DFT results

the SiHF3 adsorbate on Rh(111) was studied in rev-vdW-DF2 (remark: some starts fell apart, so it may be short-lived), where its zero-point energy change on adsorption equals 0.02 eV, its net Bader charge on the adsorbate equals -0.05 e, its work function change on adsorption (one adsorbate per 1.01 nm²) equals -0.58 eV and its highest harmonic wavenumber of the adsorbate equals 2292 cm-1.
HN(CH3)2* on Al/Rh-terminated RhAl(110) was studied in rev-vdW-DF2, where its zero-point energy change on adsorption equals 0.07 eV, its net Bader charge on the adsorbate equals -0.08 e, its work function change on adsorption (one adsorbate per 1.01 nm²) equals -1.06 eV and its highest harmonic wavenumber of the adsorbate equals 3267 cm-1.
AlI adsorbed on Mo(111) was studied in rev-vdW-DF2, where its zero-point energy change on adsorption equals 0.04 eV, its net Bader charge on the adsorbate equals 0.09 e, its work function change on adsorption (one adsorbate per 1.2 nm²) equals 0.18 eV and its highest harmonic wavenumber of the adsorbate equals 279 cm-1.
SiCl4 on Si-terminated TaSi2(10-12) was studied in rev-vdW-DF2, where its zero-point energy change on adsorption equals 0.02 eV, its net Bader charge on the adsorbate equals -0.05 e, its work function change on adsorption (one adsorbate per 1.53 nm²) equals -0.09 eV and its highest harmonic wavenumber of the adsorbate equals 594 cm-1.